Q: What does PBEsol give for V(N)[0] in monoclinic Ga5N2As3 (C2, No. 5) (30-atom simulation cell)?
A: The density of states within about 0.4 eV of the Fermi level is 0.103 states/eV per atom.

Q: What does LDA give for a (11-20) slab of trigonal Na2LiCoH6 (P-3m1, No. 164) (5.0 Å slab)?
A: The ionization potential is 4.05 eV.

Task: estimate the PET-OMAD-S (machine-learned potential) result for orthorhombic ZrCu2Si2 (Fmmm, No. 69).
Answer: volume 14.0 Å³/atom

Task: estimate the HSE06 result for orthorhombic ordered Si0.5Sn0.5 (Imm2, No. 44).
Answer: calculated widest gap near the Fermi level 0.387 eV and calculated gap between filled and empty levels 0.387 eV

Q: What does PBEsol give for NbW3Mo (Fmm2)?
A: The bulk modulus is 285 GPa.

Q: What does PBE0-1/3 give for a neutral In-on-Al antisite (site 2 of 2) in ScInAl2N4 (Pmm2) (32-atom cell)?
A: The calculated widest gap near the Fermi level is 4.531 eV and the calculated gap between filled and empty levels is 4.531 eV.

Q: What does PBEsol give for Y3ScTe8 (C2)?
A: The formation energy is -1.16 eV/atom.

Task: estimate the HSE12 result for Nb5Au2 (I4/mmm).
Answer: density of states within about 0.4 eV of the Fermi level 0.673 states/eV per atom